Simulation summary

r²SCAN+rVV10 gives ZrSeSBr2 (P-1, no. 2) a single-layer thickness (outermost atoms, center to center) of 4.32 angstrom, a bulk layer spacing d of 6.59 angstrom and a shortest interatomic distance between layers of 3.54 angstrom.

HSE06 gives the (001) surface of Al2O3 (Pbcn) (ending in half a plane of O over O and Al, from the bulk band edges) an E_vac − E_CBM of 1.7 eV. In experiments on Al2O3 (amorphous), the electron affinity is 3 eV.

r²SCAN+rVV10 with HSE06 band edges predicts that a Eu-on-Hg substitution in magnesium mercury cadmium sulfide MgHgCd2S4 (I-42m, no. 121) has a spectral width of the emission at room temperature (e⁻ capture, initial q = +1) of 0.28 eV.

r2SCAN gives the (20-1) surface of FeCr2S4 (C2/m) (ending in S over Cr) a specific surface energy of 0.6 J m⁻².

r²SCAN with HSE06 band edges predicts that Ni on Mg's site in olivine-type Mg2SiS4 (Pnma) (site 4a at 0 0 0) has an emission linewidth at room temperature for hole capture by the -1 charge state of 0.35 eV.

r2SCAN gives the (001) surface of Zr5Mo (C2/m) (ending in half a plane of Zr over Zr and Zr) a surface relaxation Δz of the outer Zr atoms (relative to the slab center, outward positive) of -0.26 angstrom.

r2SCAN predicts that Ru_i diffusion in ordered zinc-blende InGaAs2 (+1 charge state, unpaired electrons: 1) (remark: The search reached its limit of time before it had tried every likely hop, so a lower path is likelier than usual) has an E_mig (within the (0 0 1) plane) of 0.48 eV.

r²SCAN+rVV10 gives a neutral Te-site vacancy in BiSbTe3 (R3m, no. 160) (3a site (0, 0, 0.39), Te-rich conditions) a defect formation energy of 1.7 eV.

HSE06 gives a Cr-on-Y substitution in γ-yttrium pyrosilicate (P21/c, no. 14) a (+1/0) thermodynamic transition level above the valence band edge of 0.87 eV, a (+1/0) thermodynamic transition level below the conduction band edge of 5.86 eV, a (0/-1) thermodynamic transition level above the valence band edge of 4.11 eV and a (0/-1) thermodynamic transition level below the conduction band edge of 2.62 eV.

HSE06 predicts that a Sc-on-Hf substitution paired with a La-on-Hf substitution in HZO (HfZrO4) (Pc, no. 7) (ordered alloy structure) has a metastable (-1/-2) thermodynamic transition level above the valence band edge of 1.07 eV and a metastable (-1/-2) thermodynamic transition level below the conduction band edge of 4.51 eV.

HSE06 predicts that the (100) surface of Ca2NbMoO6 (C2/m) (ending in Ca2O2 over 2 O, from the bulk band edges) has an E_vac − E_CBM of 1.0 eV.

r2SCAN predicts that a neutral Ag vacancy in Ag2Cr2O7 (P-1) (site 2i at 0.25 0.65 0.18, Ag-rich) has an unrelaxed defect formation energy of 1.85 eV and a net moment change of 0.9 Bohr magnetons.

r²SCAN+rVV10 predicts that an Al2SbAs(112) slab (P-4m2, no. 115) (top layer Al, then AlSbAs) has a specific surface energy of 0.8 J m⁻².

r2SCAN gives a Sc2Mg2PdPt2Zn(001) slab (P-4m2, no. 115) (top layer a half-occupied layer of PtZn, then ScMg) a WF of 3.9 eV.

r²SCAN with HSE06 band edges gives a Li-on-Mg substitution in magnesium zinc oxide MgZn2O3 (Imm2, no. 44) (growth conditions most conducive to defect formation) (remark: further charges may be stable) an energy of defect formation with the Fermi level at the gap centre of 0.72 eV.

r²SCAN with HSE06 band edges gives a S-site vacancy in strontium trisulfide (SrS3) (P-421m, no. 113) (4e position (0.18, 0.68, 0.47), grown under conditions most conducive to this defect) (remark: further charges may be stable) an energy of defect formation with the Fermi level at the gap centre of 0.86 eV.

r2SCAN predicts that a (110)-oriented surface of Fe-Be compound FeBe5 (F-43m, no. 216) (top layer a half-occupied layer of Be, then FeBe3) has a specific surface energy of 2.3 J m⁻².

r²SCAN+rVV10 gives a dilute Mo solute in indium telluride In3Te4 (R-3m, no. 166) (remark: it replaces In) a solution energy at the solubility limit of 0.88 eV, a volume change of -7.1 Å³ per solute atom and an impurity magnetic moment of 2.1 Bohr magnetons.

r²SCAN with HSE06 band edges predicts that a Si-on-Ti substitution in rutile (titania) has an unpaired electron count at charge +2 of 0.00, an unpaired electron count at charge +1 of 1 and an unpaired electron count at charge 0 of 0.00.

r²SCAN+rVV10 predicts that a (20-1)-oriented surface of tin sesquioxide (Sn2O3) (C2/m, no. 12) (top layer Sn, then O) has a surface relaxation Δz of the outer Sn atoms (relative to the slab center, outward positive) of -0.02 angstrom.

r2SCAN predicts that a (110)-oriented surface of calcium vanadium nitride Ca3VN3 (Cmcm, no. 63) (top layer Ca, then N and Ca) has a calculated Eg(surface) of 0.72 eV.

HSE06 gives a Be-on-Si substitution paired with a B-on-C substitution in 4H-silicon carbide (remark: B_C–Be_Si(+3) can rearrange into a lower defect; B_C–Be_Si can rearrange into a lower defect) a pair binding energy for B_C^• + Be_Si^× + 2 h⁺ -> (B_C–Be_Si)^••• (isolated defects minus complex) of 3.37 eV.

r2SCAN predicts that a neutral Cr-site vacancy in zinc nickel chromium sulfide ZnNiCr4S8 (F-43m, no. 216) (μ_Cr at the Cr-rich limit) has a defect formation energy of 4.9 eV.

r²SCAN with HSE06 band edges gives a La-on-Ca substitution in calcium silver oxide CaAg2O4 (I41/a, no. 88) (remark: further charges may be stable) an unpaired electron count at charge +1 of 0.00 and an unpaired electron count at charge 0 of 1.

r2SCAN predicts that a (211)-oriented surface of calcium copper phosphide CaCu4P2 (P42/mnm, no. 136) (top layer Cu, then CuP) has a specific surface energy of 1.0 J m⁻².

r2SCAN gives a (100)-oriented surface of zinc beryllium telluride ZnBe3Te4 (P-43m, no. 215) (top layer a half-occupied layer of Be, then 2 Te) a depth of empty surface states below the conduction band minimum of 0.28 eV and a scalar surface stress ½ Tr f (positive if tensile) of -0.5 N/m.

r2SCAN predicts that the (10-10) surface of CsNO3 (P31) (ending in O over O, O and 2 N, from the bulk band edges) has an E_vac − E_CBM of 2.4 eV.

HSE06 gives a Ca-on-Hf substitution paired with a Ca-on-Hf substitution in baddeleyite-type hafnia (remark: the host may rearrange around Ca_Hf–Ca_Hf(-1); the host may rearrange around Ca_Hf–Ca_Hf(-2)) a (-1/-2) thermodynamic transition level above the valence band edge of 1.10 eV and a (-1/-2) thermodynamic transition level below the conduction band edge of 4.58 eV.

DD-RSH-CAM predicts that interstitial La in lanthanum tungsten oxide La2WO6 (Pmn21, no. 31) (remark: further charges may be stable) has a (+3/+2) thermodynamic transition level above the valence band edge of 4.04 eV, a (+3/+2) thermodynamic transition level below the conduction band edge of 1.57 eV, a (+2/+1) thermodynamic transition level above the valence band edge of 5.20 eV and a (+2/+1) thermodynamic transition level below the conduction band edge of 0.41 eV.

r²SCAN+rVV10 with HSE06 band edges gives Te vacancy in Ba4In2Te2Se5 (P4/mbm) (remark: further charges may be stable) an unpaired electron count at charge +2 of 0.00, an unpaired electron count at charge 0 of 0.00, an unpaired electron count at charge -1 of 1 and an unpaired electron count at charge -2 of 0.00.

r²SCAN+rVV10 with HSE06 band edges predicts that a Mo-site vacancy in tungsten molybdenum sulfide WMoS4 (P-3m1, no. 164) has a spectral width of the emission at room temperature (e⁻ capture, initial q = -1) of 0.24 eV.

r²SCAN with HSE06 band edges predicts that H in an interstitial position in Zn2AlO2N (Cmc21, no. 36) (growth conditions most conducive to defect formation) has a defect formation energy at the valence band maximum (q = +1) of -0.98 eV, a defect formation energy at the valence band maximum (q = 0) of 2.29 eV and a defect formation energy at the valence band maximum (q = -1) of 5.61 eV.